{"formula": "EuCuScSeS2", "sg": "Cmcm, No. 63", "case": "151Eu Mössbauer spectrum", "xc": "r²SCAN", "δ(Eu) relative to EuF3 [mm/s]": -12.3, "Eu Mössbauer quadrupole coupling constant e²qQ [mm/s]": 6.39, "electric field gradient (EFG) Vzz at europium nuclei [×10²¹ V/m²]": 5.08, "ηQ(Eu)": 0.86}
{"formula": "Cs2LaNpSe4", "sg": "P-3m1, No. 164", "xc": "r2SCAN+rVV10", "electric field gradient (EFG) Vzz at cesium nuclei [×10²¹ V/m²]": -12.7, "ηQ(Cs)": 0.00, "magnitude of the Cs quadrupole coupling constant [MHz]": 1.06, "highest Cs NQR frequency [MHz]": 0.226, "electric field gradient (EFG) Vzz at lanthanum nuclei [×10²¹ V/m²]": 3.58, "ηQ(La)": 0.00}
{"formula": "AgTi2S4", "sg": "C2/m", "xc": "r²SCAN", "Fermi-level density of states [per eV per atom]": 0.55}
{"formula": "β-Ti2Be17", "xc": "r²SCAN", "elastic shear modulus [GPa]": 157, "Young modulus [GPa]": 337, "Poisson's ratio ν": 0.07, "mass density [g/cc]": 2.48, "K [GPa]": 130, "AU": 0.02, "experiment": "Ti2Be17 (rhombohedral, R-3m): density 2.46 g/cm³ (X-ray density)"}
{"formula": "MnInPuCl6", "sg": "P-31c", "xc": "r2SCAN+U+rVV10", "ΔE_hull [meV per atom]": 63, "mass density [g/cc]": 3.86, "formation energy per atom including spin-orbit coupling [eV/atom]": -1.766}
{"formula": "Ba2Ag2SbP", "sg": "P-6m2, No. 187", "xc": "r2SCAN+rVV10", "average Bader charge of Ba [e]": 1.34, "average Bader charge of Ag [e]": -0.25, "average Bader charge of Sb [e]": -0.93, "average Bader charge of P [e]": -1.24}
{"formula": "RbNaSe3", "sg": "Cmc21, No. 36", "xc": "HSE", "calculated VBM–CBM gap [eV]": 1.8}
{"formula": "C9H17NO4", "sg": "P21", "xc": "r2SCAN+rVV10", "bulk/shear modulus ratio": 1.65, "longitudinal sound velocity vL [km s⁻¹]": 4.18, "transverse acoustic velocity [km s⁻¹]": 2.42, "mean acoustic wave velocity [km s⁻¹]": 2.69, "Debye temperature (ΘD) [K]": 406, "κL,min [W/m·K]": 1.3}
{"formula": "Sr4Mg3", "sg": "I4/mmm, No. 139", "xc": "r²SCAN", "unscreened free-electron (Drude) plasma energy [eV]": 3.45, "lowest plasmon frequency [eV]": 8.47, "−Re(ε)/Im(ε) at a wavelength of 633 nm": 1.2, "fraction of incident sunlight absorbed by an opaque specimen [%]": 29, "daylight transmittance of a 10 nm film [%]": 49, "width of the energy range where the principal components of Re ε differ in sign [eV]": 0.00}
{"formula": "TaNiSe3", "sg": "P21/m, No. 11", "xc": "r2SCAN+rVV10", "magnitude of the Ta quadrupole coupling constant [MHz]": 1265, "highest Ta NQR frequency [MHz]": 266}
{"formula": "Lu2NiTiO6", "sg": "R-3, No. 148", "xc": "r2SCAN+U", "net magnetization [μB/atom]": 0.0}
{"formula": "MgSnF4", "sg": "C2/c", "xc": "r²SCAN", "me* [m_0]": 0.61}
{"formula": "C12H8Br2N2O2", "sg": "P21/c, No. 14", "xc": "r2SCAN+rVV10", "me* [m_0]": 14.00}
{"formula": "Ca3Pd2Ge7", "sg": "Cmmm, No. 65", "xc": "r²SCAN", "formation energy from the elements [eV/atom]": -0.5}
{"formula": "CaFe3Si2", "sg": "P63/mmc", "xc": "r²SCAN", "unscreened free-electron (Drude) plasma energy [eV]": 4.46, "minimum Drude plasma frequency over polarization directions [eV]": 1.64, "lowest plasmon frequency [eV]": 16.57, "−Re(ε)/Im(ε) at a wavelength of 633 nm": 0.37, "fraction of incident sunlight absorbed by an opaque specimen [%]": 45, "daylight transmittance of a 10 nm film [%]": 38}
{"formula": "Hg3S2I2", "sg": "Imma", "xc": "r2SCAN+rVV10", "ΔE_hull [meV per atom]": 0.0, "cohesive energy (E_coh) [eV/atom]": 1.91, "mass density [g/cc]": 6.98, "formation energy per atom including spin-orbit coupling [eV/atom]": -0.295, "experiment": "density 7.045 g/cm³ (orthorhombic, X-ray density)"}